First-principles data

HSE06 ΔSCF on r2SCAN geometries predicts that an In atom (neighbours O at 2.04, 2.09, 2.29 and 2.44 Å; H at 1.72 Å; nearest metal Zn at 3.12 Å; 1.72 Å from the defect) at an O vacancy holding two H (charge 0; as two H on metals; the missing O was bonded to 2 In and 1 Zn; nearest metals In at 2.0 Å, Zn at 2.1 Å, In at 2.1 Å, Zn at 3.6 Å and Zn at 3.6 Å) in a-InGaZnO₄ at a low density of 5.53 g/cm³ (remark: not checked against measurements; a learned potential made the glass) has an In 3d BE shift vs. mean In BE of the defect-free film of -0.24 eV.